First-principles data

| Crystal | Case | Functional | A_iso(¹³C) [MHz] | b(¹³C) (where A∥ = a + 2b) [MHz] | Voronoi atomic spin population ρ [electrons] |
|---|---|---|---|---|---|
| diamond (carbon) | substitutional platinum dopant (Pt_C), charge +1, spin 1/2, about C3v symmetry, nucleus: C with 4 C at 1.49 to 1.56 Å, 4.35 Å from the atom with the most spin, mean of 3 alike | DD-PBE0 on HSE06 geometries | 8.61 | 1.76 | 0.018 |
| 4H-silicon carbide | scandium–carbon defect pair (Sc_Si–Cᵢ), 4H polytype, charge -2, spin 1/2, on the quasi-cubic site of Si, about Cs symmetry, nucleus: C with 4 Si at 1.85 to 1.90 Å, 2.89 Å from the atom with the most spin, mean of 2 alike | DD-PBE0 on HSE06 geometries | 9.89 | 1.16 | 0.011 |